Calculated properties

Formula & Symmetry & Theory & Heat of formation [eV atom⁻¹] \\
\hline
ScSbO$_3$ & R3m, #160 & r²SCAN & -2.56 \\